When orthorhombic SnGeSSe (Pmc2_1, No. 26) is calculated with PET-OMAD-S (machine-learned potential) (remark: doubtful: it includes the strain energy of another functional's geometry), the energy of formation is -0.35 eV per atom. When WMoS4 (Cm) is calculated with PBE+D3(BJ), the energy of formation is -0.99 eV per atom.